DFT results

At the r2SCAN level, cubic BaZrO3 in Pm-3m shows a stabilisation energy of the self-trapped hole relative to the delocalised hole of 0.35 eV and a separation between the STH level and the top of the valence band of 1.35 eV.

At the r2SCAN level, Cs<sub>2</sub>BiF<sub>5</sub> in P-1, No. 2 shows a stabilisation energy of the self-trapped hole relative to the delocalised hole of 1.79 eV and a separation between the STH level and the top of the valence band of 3.71 eV.